Computed values

r2SCAN + transition-state theory predicts that V_O in a-Ga₂O₃ (180-atom sample no. 5) (remark: a learned potential made the glass; not checked against measurements) has a log10 D (cm²/s) at 100 °C, q = +2 of -26.0, a log10 D (cm²/s) at 200 °C, q = +2 of -20.4, a log10 D (cm²/s) at 300 °C, q = +2 of -16.8 and a log10 D (cm²/s) at 400 °C, q = +2 of -14.3.
r2SCAN + transition-state theory predicts that H interstitial defect in amorphous InGaZnO₄ (mean over samples) (remark: a learned potential made the glass; the activation energy is too high, to judge by measurements) has a log10 D_eff [cm²/s] (T = 100 °C, EF = CBM, trapping at q = -1) of -17.6, a log10 D_eff [cm²/s] (T = 200 °C, EF = CBM, trapping at q = -1) of -14.2 and a log10 D_eff [cm²/s] (T = 300 °C, EF = CBM, trapping at q = -1) of -12.0.
HSE06 (relaxed in HSE06) + transition-state theory with r2SCAN prefactors gives interstitial H in amorphous In-Hf-Zn oxide (In:Hf:Zn = 3:1:2) (145-atom sample no. 6) (remark: a learned potential made the glass; the activation energy is too high, to judge by measurements on In-Ga-Zn oxides; corrected for the glass's own relaxation) a log10 D_eff [cm²/s] (T = 100 °C, EF = CBM, trapping at q = -1) of -23.3, a log10 D_eff [cm²/s] (T = 200 °C, EF = CBM, trapping at q = -1) of -18.5, a log10 D_eff [cm²/s] (T = 300 °C, EF = CBM, trapping at q = -1) of -15.4 and a log10 D_eff [cm²/s] (T = 400 °C, EF = CBM, trapping at q = -1) of -13.3.
HSE06 (relaxed in HSE06) + transition-state theory with r2SCAN prefactors predicts that vacant O site in amorphous In–Ga–Zn oxide (In:Ga:Zn = 1:2:1) (171-atom sample no. 3) (remark: a learned potential made the glass; not checked against measurements; corrected for the glass's own relaxation) has a log10 D (cm²/s) at 100 °C, q = +2 of -22.4.
r2SCAN + transition-state theory gives interstitial H in amorphous In-Ga-Zn oxide (In:Ga:Zn = 5:1:6) (mean over samples) (remark: a learned potential made the glass; the activation energy is too high, to judge by measurements) a log10 D_eff [cm²/s] (T = 100 °C, EF = CBM, trapping at q = -1) of -15.5.
DD-PBE0 + transition-state theory with r2SCAN prefactors predicts that interstitial H in amorphous In-Mg oxide (In:Mg = 5:1) (145-atom sample no. 6) (remark: a learned potential made the glass; the activation energy is too high, to judge by measurements on In-Ga-Zn oxides) has a log10 D (cm²/s) at 100 °C, q = +1 of -21.9, a log10 D (cm²/s) at 200 °C, q = +1 of -17.6, a log10 D (cm²/s) at 300 °C, q = +1 of -14.7 and a log10 D (cm²/s) at 400 °C, q = +1 of -12.7.
HSE06 (relaxed in HSE06) + transition-state theory with r2SCAN prefactors gives H at an interstitial site in amorphous Ga-Zn oxide (Ga:Zn = 1:1 at. ratio) (162-atom sample no. 4) (remark: a learned potential made the glass; the activation energy is too high, to judge by measurements; the highest saddle's energy is only estimated) a log10 D_eff [cm²/s] (T = 100 °C, EF = CBM, trapping at q = -1) of -16.3, a log10 D_eff [cm²/s] (T = 200 °C, EF = CBM, trapping at q = -1) of -13.1, a log10 D_eff [cm²/s] (T = 300 °C, EF = CBM, trapping at q = -1) of -11.1 and a log10 D_eff [cm²/s] (T = 400 °C, EF = CBM, trapping at q = -1) of -9.7.
DD-PBE0 + transition-state theory with r2SCAN prefactors predicts that interstitial H in amorphous In-Si oxide (In:Si = 14:1) (mean over samples) (remark: a learned potential made the glass; the activation energy is too high, to judge by measurements on In-Ga-Zn oxides) has a log10 D_eff [cm²/s] (T = 100 °C, EF = CBM, trapping at q = -1) of -17.9, a log10 D_eff [cm²/s] (T = 200 °C, EF = CBM, trapping at q = -1) of -14.4, a log10 D_eff [cm²/s] (T = 300 °C, EF = CBM, trapping at q = -1) of -12.2 and a log10 D_eff [cm²/s] (T = 400 °C, EF = CBM, trapping at q = -1) of -10.6.
HISS + transition-state theory with r2SCAN prefactors gives vacant O site in amorphous In–Ga–Zn oxide (In:Ga:Zn = 3:1:1) (168-atom sample no. 3) (remark: a learned potential made the glass; not checked against measurements) a log10 D_eff [cm²/s] (T = 100 °C, EF = CBM, trapping at q = 0) of -22.5.
HSE06 + transition-state theory with r2SCAN prefactors gives H interstitial in amorphous In-Ga-Sn-O (In:Ga:Sn = 4:1:1) (mean over samples) (remark: a learned potential made the glass; the activation energy is too high, to judge by measurements on In-Ga-Zn oxides) a log10 D_eff [cm²/s] (T = 100 °C, EF = CBM, trapping at q = -1) of -19.5, a log10 D_eff [cm²/s] (T = 200 °C, EF = CBM, trapping at q = -1) of -15.7, a log10 D_eff [cm²/s] (T = 300 °C, EF = CBM, trapping at q = -1) of -13.2 and a log10 D_eff [cm²/s] (T = 400 °C, EF = CBM, trapping at q = -1) of -11.4.
r2SCAN + transition-state theory predicts that H at an interstitial site in amorphous In-Ge oxide (In:Ge = 5:1 at. ratio) (155-atom sample no. 5) (remark: a learned potential made the glass; the activation energy is too high, to judge by measurements on In-Ga-Zn oxides) has a log10 D (cm²/s) at 100 °C, q = +1 of -17.8, a log10 D (cm²/s) at 200 °C, q = +1 of -14.5, a log10 D (cm²/s) at 300 °C, q = +1 of -12.3 and a log10 D (cm²/s) at 400 °C, q = +1 of -10.8.
HISS + transition-state theory with r2SCAN prefactors predicts that H interstitial in amorphous In-Si-Zn-O (In:Si:Zn = 3:1:2) (mean over samples) (remark: a learned potential made the glass; the activation energy is too high, to judge by measurements on In-Ga-Zn oxides) has a log10 D (cm²/s) at 100 °C, q = +1 of -18.2, a log10 D (cm²/s) at 200 °C, q = +1 of -14.6, a log10 D (cm²/s) at 300 °C, q = +1 of -12.3 and a log10 D (cm²/s) at 400 °C, q = +1 of -10.7.
HSE06 + transition-state theory with r2SCAN prefactors gives H at an interstitial site in amorphous In-Ga oxide (In:Ga = 1:1 at. ratio) (mean over samples) (remark: a learned potential made the glass; the activation energy is too high, to judge by measurements) a log10 D_eff [cm²/s] (T = 100 °C, EF = CBM, trapping at q = -1) of -19.6, a log10 D_eff [cm²/s] (T = 200 °C, EF = CBM, trapping at q = -1) of -15.7 and a log10 D_eff [cm²/s] (T = 300 °C, EF = CBM, trapping at q = -1) of -13.1.
DD-PBE0 + transition-state theory with r2SCAN prefactors gives interstitial H in amorphous In-W oxide (In:W = 5:1) (165-atom sample no. 2) (remark: a learned potential made the glass; the activation energy is too high, to judge by measurements on In-Ga-Zn oxides) a log10 D (cm²/s) at 100 °C, q = +1 of -23.5, a log10 D (cm²/s) at 200 °C, q = +1 of -18.7, a log10 D (cm²/s) at 300 °C, q = +1 of -15.6 and a log10 D (cm²/s) at 400 °C, q = +1 of -13.5.
r2SCAN + transition-state theory predicts that vacant O site in amorphous In–Ga–Zn oxide (In:Ga:Zn = 1:3:2) (168-atom sample no. 1) (remark: a learned potential made the glass; not checked against measurements; corrected for the glass's own relaxation) has a log10 D_eff [cm²/s] (T = 100 °C, EF = CBM, trapping at q = 0) of -20.4, a log10 D_eff [cm²/s] (T = 200 °C, EF = CBM, trapping at q = 0) of -16.4 and a log10 D_eff [cm²/s] (T = 300 °C, EF = CBM, trapping at q = 0) of -13.9.
r2SCAN + transition-state theory gives H interstitial in amorphous In-Sn-Zn-O (In:Sn:Zn = 1:1:1) (150-atom sample no. 3) (remark: a learned potential made the glass; the activation energy is too high, to judge by measurements on In-Ga-Zn oxides) a log10 D_eff [cm²/s] (T = 300 °C, EF = CBM, trapping at q = -1) of -11.5.
DD-PBE0 + transition-state theory with r2SCAN prefactors gives H at an interstitial site in amorphous Ga-Zn oxide (Ga:Zn = 1:2 at. ratio) (156-atom sample no. 1) (remark: a learned potential made the glass; the activation energy is too high, to judge by measurements) a log10 D (cm²/s) at 100 °C, q = +1 of -16.9, a log10 D (cm²/s) at 200 °C, q = +1 of -13.7, a log10 D (cm²/s) at 300 °C, q = +1 of -11.6 and a log10 D (cm²/s) at 400 °C, q = +1 of -10.2.
DD-PBE0 + transition-state theory with r2SCAN prefactors predicts that H interstitial in amorphous In-Ga-Zn-O (In:Ga:Zn = 2:3:1) (174-atom sample no. 8) (remark: a learned potential made the glass; the activation energy is too high, to judge by measurements) has a log10 D_eff [cm²/s] (T = 100 °C, EF = CBM, trapping at q = -1) of -19.0.
HISS + transition-state theory with r2SCAN prefactors predicts that interstitial H in amorphous In-Si oxide (In:Si = 5:1) (155-atom sample no. 4) (remark: a learned potential made the glass; the activation energy is too high, to judge by measurements on In-Ga-Zn oxides) has a log10 D (cm²/s) at 100 °C, q = +1 of -19.7, a log10 D (cm²/s) at 200 °C, q = +1 of -15.8, a log10 D (cm²/s) at 300 °C, q = +1 of -13.2 and a log10 D (cm²/s) at 400 °C, q = +1 of -11.4.
HISS + transition-state theory with r2SCAN prefactors predicts that H interstitial in amorphous In-W-Zn-O (In:W:Zn = 3:1:2) (mean over samples) (remark: a learned potential made the glass; the activation energy is too high, to judge by measurements on In-Ga-Zn oxides) has a log10 D_eff [cm²/s] (T = 100 °C, EF = CBM, trapping at q = -1) of -29.0, a log10 D_eff [cm²/s] (T = 200 °C, EF = CBM, trapping at q = -1) of -23.1, a log10 D_eff [cm²/s] (T = 300 °C, EF = CBM, trapping at q = -1) of -19.2 and a log10 D_eff [cm²/s] (T = 400 °C, EF = CBM, trapping at q = -1) of -16.5.
HSE06 + transition-state theory with r2SCAN prefactors predicts that H at an interstitial site in amorphous In-Zn oxide (In:Zn = 2:1 at. ratio) (168-atom sample no. 6) (remark: a learned potential made the glass; the activation energy is too high, to judge by measurements; corrected for the glass's own relaxation) has a log10 D (cm²/s) at 100 °C, q = +1 of -14.2, a log10 D (cm²/s) at 200 °C, q = +1 of -11.7, a log10 D (cm²/s) at 300 °C, q = +1 of -10.0 and a log10 D (cm²/s) at 400 °C, q = +1 of -8.8.
r2SCAN + transition-state theory gives H interstitial defect in amorphous SnO₂ (156-atom sample no. 2) (remark: a learned potential made the glass; the activation energy is too high, to judge by measurements on In-Ga-Zn oxides) a log10 D (cm²/s) at 100 °C, q = +1 of -21.0, a log10 D (cm²/s) at 200 °C, q = +1 of -16.8, a log10 D (cm²/s) at 300 °C, q = +1 of -14.0 and a log10 D (cm²/s) at 400 °C, q = +1 of -12.1.
HISS + transition-state theory with r2SCAN prefactors predicts that H at an interstitial site in amorphous In-Zn oxide (In:Zn = 1:1 at. ratio) (162-atom sample no. 3) (remark: a learned potential made the glass; the activation energy is too high, to judge by measurements) has a log10 D (cm²/s) at 100 °C, q = +1 of -18.4, a log10 D (cm²/s) at 200 °C, q = +1 of -14.6, a log10 D (cm²/s) at 300 °C, q = +1 of -12.1 and a log10 D (cm²/s) at 400 °C, q = +1 of -10.5.
HSE06 (relaxed in HSE06) + transition-state theory with r2SCAN prefactors gives O-site vacancy in 3:1 In:Ga amorphous oxide (cation atomic ratio) (180-atom sample no. 5) (remark: a learned potential made the glass; not checked against measurements; corrected for the glass's own relaxation) a log10 D (cm²/s) at 100 °C, q = +2 of -21.4.